Computed values

| Formula | Symmetry | Functional | Optical transmission window width above the lowest-energy plasmon [eV] | Energy width of the hyperbolic regime [eV] | C*ab | CIELAB L* | CIELAB red–green component | b* |
|---|---|---|---|---|---|---|---|---|
| Ba2CaHg | P4/mmm, No. 123 | DFT (r2SCAN) | 0.00 | 0.00 | 9 | 80 | 8 | -3 |
| LiAuSb | F-43m, No. 216 | DFT (r2SCAN) | 0.00 | 0.00 | 56 | 76 | 12 | 54 |
| ZrCu2Cd | Fm-3m, No. 225 | DFT (r2SCAN) | 0.40 | 0.00 | 6 | 69 | 3 | -5 |
| Cs2Cu3Se3 | Cm, No. 8 | r²SCAN+rVV10 | 0.00 | 1.06 | 5 | 49 | 2 | -5 |
| Zr3CdC | Pm-3m | DFT (r2SCAN) | 0.05 | 0.00 | 7 | 76 | 1 | -7 |
| Hg3SbF6 | P-3m1, No. 164 | r²SCAN+rVV10 | 0.13 | 1.07 | 9 | 68 | -7 | -5 |
| Sr2Pt | Fm-3m, No. 225 | DFT (r2SCAN) | 0.00 | 0.00 | 27 | 87 | -15 | 23 |
| NaBa2O | Cmme, No. 67 | r²SCAN+rVV10 | 0.76 | 0.00 | 19 | 74 | 6 | 18 |
| Cs2AgBr4 | I4/mmm | r²SCAN+rVV10 | 0.00 | 0.58 | 12 | 34 | 1 | -12 |
| AgTaNbS4 | P3m1, No. 156 | r²SCAN+rVV10 | 0.32 | 0.41 | 7 | 63 | 1 | -7 |
| CaCuI | P-3m1 | r²SCAN+rVV10 | 0.00 | 0.46 | 21 | 51 | 20 | -5 |
| TlSe | Fm-3m, No. 225 | DFT (r2SCAN) | 0.00 | 0.00 | 9 | 83 | -8 | 4 |
| Li2MgIn | F-43m | DFT (r2SCAN) | 0.21 | 0.00 | 21 | 77 | -11 | -18 |
| ZrF3 | P63/mcm | DFT (r2SCAN) | 4.08 | 3.34 | 1 | 66 | 0.00 | 1 |
| NaHg2 | P6/mmm | DFT (r2SCAN) | 0.32 | 0.31 | 11 | 84 | 1 | 11 |
| Hg3BClF3 | Cm, No. 8 | r²SCAN+rVV10 | 1.52 | 3.60 | 0.00 | 70 | 0.00 | 0.00 |
| CaAc2Te7 | Cmmm, No. 65 | r²SCAN+rVV10 | 0.00 | 1.97 | 43 | 71 | 16 | 40 |
| NaLi5Sn2 | I41/amd, No. 141 | DFT (r2SCAN) | 0.63 | 0.00 | 55 | 42 | 44 | -34 |
| Li2ZnSi | P63/mmc, No. 194 | r²SCAN+rVV10 | 0.23 | 0.23 | 9 | 70 | -3 | -8 |
| KTaNbO5 | Amm2 | r²SCAN+rVV10 | 1.90 | 0.70 | 30 | 43 | 27 | 13 |
| InTe | F-43m, No. 216 | r²SCAN+rVV10 | 0.04 | 0.00 | 7 | 59 | -3 | -6 |
| Sr2Bi2ICl | P4/nmm, No. 129 | DFT (r2SCAN) | 0.00 | 2.23 | 43 | 81 | -4 | 42 |
| AcHfO3 | Pm-3m, No. 221 | DFT (r2SCAN) | 0.31 | 0.00 | 95 | 85 | 4 | 95 |
| Hg3TaClF5 | Cm | r²SCAN+rVV10 | 1.38 | 3.42 | 5 | 73 | 2 | 5 |